Calculations on a substitutional iron impurity at the germanium site (Fe_Ge) in argutite (germanium dioxide) (charge +1, spin 3/2, about D2h symmetry, nucleus: O with 1 Fe at 1.84 Å and 2 Ge at 1.90 to 1.97 Å, 1.84 Å from the atom with the most spin, mean of 4 alike) with r2SCAN on HSE06 geometries (remark: in a test radical the isotropic part was over 25% off the all-electron value) yield an isotropic ¹⁷O hyperfine coupling a of -6.41 MHz and an axial ¹⁷O hyperfine coupling b (A∥ = a + 2b) of -6.06 MHz.
With r2SCAN + one-dimensional multiphonon theory with HSE06 coupling, we obtain for a substitutional boron impurity at the silicon site next to a vacant silicon site (B_Si–Vac_Si) in zinc-blende Si0.5Ge0.5 (chemically ordered alloy, total spin moment of 1 μ_B in the 0 charge state and 2 μ_B in the -1 charge state) (remark: the spin is unsure; the carrier changes its orbital on the way; from an extrapolated curve; other routes probably dominate; such values missed their lab check badly, and real capture can be far faster) a direct multiphonon capture cross-section at 300 K (hole capture at charge -1) of 2.8e-17 cm².
With HSE06, we obtain for a substitutional titanium impurity at the silicon site next to a vacant nitrogen site (Ti_Si–Vac_N) in beta-silicon nitride (ground-state structure at each charge state q) (remark: the supercell may bias an open shell's anisotropy; not checked against measurements) a change in formation energy at a hydrostatic volume change of -1.5% (charge 0) of 22 meV, a change in formation energy at a hydrostatic volume change of +1.5% (charge 0) of -38 meV, a change in formation energy at -2% biaxial strain in the (001) plane (charge 0) of -98 meV, a change in formation energy at +2% biaxial strain in the (001) plane (charge 0) of -78 meV, a change in formation energy at -1% strain under uniaxial stress along [100] in the most favourable orientation (charge 0) of -32 meV and a change in formation energy at +1% strain under uniaxial stress along [100] in the most favourable orientation (charge 0) of -29 meV.
With r2SCAN, we obtain for near-interfacial oxygen vacancy in the SiO2/Si(110) system (5.1 Å into the amorphous SiO2 from interface 1, site bonded to 2 Si, E_F at the VBM of Si, vs. O2 molecules) (remark: one site in one model; not checked against measurements) a formation energy (charge 0) of 5.60 eV.